Calculated properties

When Na₂PbI₄ (space group Cmmm, orthorhombic) is calculated with r2SCAN+rVV10, the mean atomic volume is 37.4 Å³ per atom.

We ran r2SCAN on BaRhSn (space group P4/nmm) and found that its mean atomic volume is 29.2 Å³ per atom.

We ran r2SCAN+rVV10 on ZrCuSiAs (space group P4/nmm, tetragonal) and found that its mean atomic volume is 16.0 Å³ per atom.

When CuNiS₂ (space group R3m, rhombohedral) is calculated with PBEsol, the mean atomic volume is 14.6 Å³ per atom.